Computed values

| Formula | Space group | System | Functional | Remark | Result |
|---|---|---|---|---|---|
| m-hafnium dioxide | - | pair made of S at the O position and a vacant O site, 3-fold Hf-coordinated O site (mean distance 2.08 Å) and 3-fold Hf-coordinated O site (mean distance 2.08 Å), total magnetic moment 1 μB for q = +3 and 0 μB for q = +2, metastable configuration for q = +3 | r2SCAN meta-GGA | it has rearranged away from the named sites; one charge is never the lowest (negative U); such barriers missed their lab check, and real ones can be far lower | classical thermal barrier for electron capture from the 1D configuration-coordinate model, starting charge state +3 2.21 eV |
| alpha-quartz silicon(IV) oxide | No. 154 | pair made of F at the O position and Hf at the Si position, total spin moment of 1 μB in the 0 charge state and 0 μB in the -1 charge state, with a metastable structure in the 0 charge state | DD-r²SCAN | one charge is never the lowest (negative U); it has rearranged away from the named sites; one vibration describes it poorly; such barriers missed their lab check, and real ones can be far lower | classical thermal barrier for electron capture from the 1D configuration-coordinate model, starting charge state 0 0.47 eV; Marcus electron-capture barrier, q = 0 0.23 eV |
| wurtzite beryllium monoxide | - | F at the O position, spin-polarized, total moment 0 μB at charge state +1 and 1 μB at charge state 0 | HISS | one charge is never the lowest (negative U); the carrier changes its orbital on the way; from an extrapolated curve; such barriers missed their lab check, and real ones can be far lower | classical thermal barrier for electron capture from the 1D configuration-coordinate model, starting charge state +1 0.06 eV; Marcus electron-capture barrier, q = +1 0.08 eV |
| indium monophosphide | - | Pt at the In position, spin-polarized, total moment 2 μB at charge state +1 and 3 μB at charge state 0 | HSE06 hybrid DFT | the spin is unsure; such barriers missed their lab check, and real ones can be far lower | classical thermal barrier for electron capture from the 1D configuration-coordinate model, starting charge state +1 1.09 eV; Marcus electron-capture barrier, q = +1 1.49 eV; Eb (Marcus), hole capture, q = 0 0.04 eV |
| beta-Si3N4 | P63/m | C on Si's site next to C on Si's site, net spin 1 μB at charge +1 and 0 μB at charge 0, in a metastable form at charge 0 | HSE06 hybrid DFT | the pair isn't bound at some charges; such barriers missed their lab check, and real ones can be far lower | Eb,p (classical, CC diagram, q = 0 before capture) 0.07 eV; Eb (Marcus), hole capture, q = 0 0.05 eV |
| 4H-carborundum | - | pair made of N at the C position and a vacant C site, one C(h) and one C(k) site, total magnetic moment 0 μB in charge state +1 and 1 μB in charge state 0, metastable configuration for charge 0 | HISS | from an extrapolated curve; such barriers missed their lab check, and real ones can be far lower | classical thermal barrier for electron capture from the 1D configuration-coordinate model, starting charge state +1 0.14 eV |
| zinc monoselenide | - | As at the Se position, spin-polarized, total moment 1 μB at charge state 0 and 0 μB at charge state -1 | HISS | the carrier changes its orbital on the way; such barriers missed their lab check, and real ones can be far lower | classical thermal barrier for electron capture from the 1D configuration-coordinate model, starting charge state 0 0.68 eV; Marcus electron-capture barrier, q = 0 1.26 eV; Eb (Marcus), hole capture, q = -1 0.03 eV |
| cubic yttrium(III) oxide | No. 206 | Si at the Y position, Y site with O coordination number 6 and average bond distance 2.28 Å, supercell moment 1 μB for charge 0, 0 μB for charge -1, metastable atomic arrangement for charge -1 | DD-r²SCAN | one charge is never the lowest (negative U); a lower electronic state was found; such barriers missed their lab check, and real ones can be far lower | classical thermal barrier for electron capture from the 1D configuration-coordinate model, starting charge state 0 0.07 eV; Marcus electron-capture barrier, q = 0 0.07 eV |
| monoclinic ZrO2 | P21/c | Pt on Zr's site, net spin 1 μB at charge -1 and 0 μB at charge -2, in a metastable form at charge -1 | r2SCAN meta-GGA | one charge is never the lowest (negative U); the carrier changes its orbital on the way; such barriers missed their lab check, and real ones can be far lower | classical thermal barrier for electron capture from the 1D configuration-coordinate model, starting charge state -1 0.62 eV; Marcus electron-capture barrier, q = -1 0.67 eV |
| α-aluminium oxide | - | Re at the Al position, spin-polarized, total moment 2 μB at charge state 0 and 1 μB at charge state -1 | DD-r²SCAN | such barriers missed their lab check, and real ones can be far lower | classical thermal barrier for electron capture from the 1D configuration-coordinate model, starting charge state 0 0.88 eV; Marcus electron-capture barrier, q = 0 0.67 eV |
| monoclinic gallia | - | pair made of Zr at the Ga position and a vacant Ga site, occupying the Ga(4 O, mean 1.84 Å) and Ga(6 O, mean 2.00 Å) sites, net magnetization 1 μB in charge state -1 and 0 μB in charge state -2, metastable configuration in charge states -1 and -2 | HSE06 hybrid DFT | one charge is never the lowest (negative U); such barriers missed their lab check, and real ones can be far lower | classical thermal barrier for electron capture from the 1D configuration-coordinate model, starting charge state -1 0.13 eV; Marcus electron-capture barrier, q = -1 0.14 eV |
| wurtzite AlN | P63mc | Os on Al's site, net spin 2 μB at charge +3 and 1 μB at charge +2 | DD-r²SCAN | such barriers missed their lab check, and real ones can be far lower | Eb,p (classical, CC diagram, q = +2 before capture) 0.02 eV; Eb (Marcus), hole capture, q = +2 0.02 eV |
| elemental silicon | - | pair made of a substitutional Pt impurity and a substitutional Sb impurity, spin-polarized, total moment 1 μB at charge state 0 and 0 μB at charge state -1 | HSE06 hybrid DFT | the spin is unsure; from an extrapolated curve; such barriers missed their lab check, and real ones can be far lower | Eb,p (classical, CC diagram, q = -1 before capture) 0.93 eV |
| hafnium zirconate | No. 7 | S at the O position, at an O site coordinated by 2 Hf and 2 Zr (mean distance 2.19 Å), magnetic moment 1 μB in charge state +5 and 0 μB in charge state +4, metastable configuration in charge state +5 | HISS | it has rearranged away from the named sites; one charge is never the lowest (negative U); an unsure charge correction; a lower structure may be missing; the host also self-traps holes; such barriers missed their lab check, and real ones can be far lower | Eb,p (classical, CC diagram, q = +4 before capture) 0.08 eV; Eb (Marcus), hole capture, q = +4 0.09 eV |
| A-lanthanum(III) oxide | - | Ti at the La position, total spin moment of 1 μB in the 0 charge state and 0 μB in the -1 charge state, with a metastable structure in the 0 charge state | r2SCAN meta-GGA | the spin is unsure; one vibration describes it poorly; such barriers missed their lab check, and real ones can be far lower | classical thermal barrier for electron capture from the 1D configuration-coordinate model, starting charge state 0 0.17 eV |
| 2H-MoS2 | P63/mmc | interstitial H, net spin 0 μB at charge +1 and 1 μB at charge 0 | DD-r²SCAN | one vibration describes it poorly; from an extrapolated curve; such barriers missed their lab check, and real ones can be far lower | classical thermal barrier for electron capture from the 1D configuration-coordinate model, starting charge state +1 0.01 eV; Marcus electron-capture barrier, q = +1 0.00 eV; Eb (Marcus), hole capture, q = 0 0.04 eV |